compound, space group, theory, result
K2V3O8, P4bm, r2SCAN+U, electron occupation of the 3p subshell per potassium atom 6.0; K 3p-band center vs. VBM (occupied states) -12.95 eV; electron occupation of the 3d subshell per vanadium atom 3.0; V 3d-band center vs. VBM (occupied states) -4.62 eV; electron occupation of the 2p subshell per oxygen atom 4.8; O 2p-band center vs. VBM (occupied states) -3.91 eV
CoLu2Ge2, No. 12, DFT (r2SCAN), first-neighbor distance r(Co–Ge) 2.35 Å; first-neighbor distance r(Lu–Ge) 2.85 Å